Calculated properties

| Formula | Space group | Case | Method | Remark | Result |
|---|---|---|---|---|---|
| LiHg2TlTe2Se2 | C2 | - | DFT (r2SCAN) | - | frequency of the lowest Γ-point optical mode (negative values denote imaginary frequencies) 21.89 cm⁻¹ |
| IrCoCu2S4 | Pm, monoclinic | - | r2SCAN+rVV10 | - | ΔE_f -0.4 eV atom⁻¹ |
| PdMg2 | P-3m1, trigonal | - | PET-OMat-S (machine-learned potential) | without LO-TO splitting | highest phonon wavenumber at q = 0 (without LO–TO splitting) 326 cm⁻¹ |
| Mg2Y2Cu2As3P | Cm | - | hybrid DFT (HSE06) | - | theoretical E_gap 0.9 eV |
| Zr2Hf2CN3 | P-3m1, trigonal | - | DFT-PBEsol | - | density of electronic states g(E) within roughly 0.2 eV on either side of the Fermi level 0.262 states/eV per atom; Voigt–Reuss–Hill shear modulus 163.1 GPa; Hill-averaged Young's modulus 404.7 GPa; C11 506.3 GPa; C12 154.1 GPa; C13 113.7 GPa |
| In3Co2 | P-3m1, trigonal | - | DFT-PBEsol | - | average volume per atom 17 Å³ per atom |
| KAu2PSe4 | I222 | at 4.5 GPa | DFT-PBEsol | - | average volume per atom 23 Å³ per atom |
| Cu3Ru5 | P-6m2, hexagonal | - | DFT (r2SCAN) | - | density of electronic states g(E) within roughly 0.2 eV on either side of the Fermi level 0.686 states/eV per atom |